Simulation summary

| Crystal | Symmetry | Method | Remark | top zone-centre optical mode [cm^-1] |
|---|---|---|---|---|
| Al2WO6 | P-31m, trigonal | PBEsol | without LO-TO splitting | 862 |